{"compound": "L12 FePt₃", "space_group": "Pm-3m", "system": "neutral iron monovacancy, Fe-rich regime", "method": "DFT-r2SCAN", "defect formation enthalpy ΔHf [eV]": 1.7}
{"compound": "YBiO4", "space_group": "C2/c", "system": "neutral O vacancy, site 8f at 0.18 0.28 0.67, O-rich", "method": "DFT-r2SCAN", "defect formation enthalpy ΔHf [eV]": 1.0}
{"compound": "Cu₂HfIn", "space_group": "Fm-3m", "system": "neutral hafnium monovacancy, Hf-rich regime", "method": "DFT-r2SCAN", "defect formation enthalpy ΔHf [eV]": 1.2}
{"compound": "Tm₃FeSi₃", "space_group": "C2/m", "system": "neutral silicon monovacancy, under Si-rich conditions, 4i site with fractional coordinates 0.39, 0, 0.92", "method": "DFT-r2SCAN", "defect formation enthalpy ΔHf [eV]": 2.7}
{"compound": "BaFe₂P₂", "space_group": "I4/mmm", "system": "neutral iron monovacancy, Fe-rich regime", "method": "DFT-r2SCAN", "defect formation enthalpy ΔHf [eV]": 1.3}
{"compound": "perovskite SrHfS3", "space_group": "Pnma", "system": "neutral Sr vacancy, Sr-rich", "method": "DFT-r2SCAN", "defect formation enthalpy ΔHf [eV]": 7.8}
{"compound": "Zr₂Ni₂In", "space_group": "P4/mbm", "system": "neutral nickel monovacancy, Ni-rich regime", "method": "DFT-r2SCAN", "defect formation enthalpy ΔHf [eV]": 1.3}
{"compound": "BaMg2P2", "space_group": "P-3m1", "system": "neutral Ba vacancy, Ba-rich", "method": "r2SCAN+rVV10", "defect formation enthalpy ΔHf [eV]": 5.6}
{"compound": "silver metasilicate", "space_group": "P2₁2₁2₁", "system": "neutral oxygen monovacancy, Wyckoff position 4a at (0.1, 0.94, 0.96), O-rich limit", "method": "DFT-r2SCAN", "defect formation enthalpy ΔHf [eV]": 3.6}
{"compound": "Sc5Bi3", "space_group": "Pnma", "system": "neutral Bi vacancy, site 4c at 0.47 0.25 0.1, Bi-rich", "method": "DFT-r2SCAN", "defect formation enthalpy ΔHf [eV]": 2.9}
{"compound": "BaMgRhIn3", "space_group": "Pmma", "system": "neutral Ba vacancy, Ba-rich", "method": "DFT-r2SCAN", "defect formation enthalpy ΔHf [eV]": 2.9}
{"compound": "Cu₃TaSe₃S", "space_group": "R3m", "system": "neutral sulfur monovacancy, S-rich regime", "method": "DFT-r2SCAN", "defect formation enthalpy ΔHf [eV]": 4.1}
{"compound": "Ag₂PdCr₂S₆", "space_group": "C2/m", "system": "neutral sulfur monovacancy, 8j site at (0.14, 0.17, 0.32), S-rich conditions", "method": "DFT-r2SCAN", "defect formation enthalpy ΔHf [eV]": 1.7}
{"compound": "Gd₆MoO₁₂", "space_group": "R-3", "system": "neutral oxygen monovacancy, 18f site at (0.04, 0.18, 0.89), O-rich conditions", "method": "DFT-r2SCAN", "defect formation enthalpy ΔHf [eV]": 4.6}
{"compound": "gadolinium scandate", "space_group": "Pnma", "system": "neutral oxygen monovacancy, 8d site (0.2, 0.56, 0.69), O-rich conditions", "method": "DFT-r2SCAN", "defect formation enthalpy ΔHf [eV]": 6.9}
{"compound": "HgCdSe₂", "space_group": "Pmn2₁", "system": "neutral selenium monovacancy, Wyckoff position 2a at (0, 0.08, 0.62), Se-rich limit", "method": "r2SCAN+rVV10", "defect formation enthalpy ΔHf [eV]": 1.7}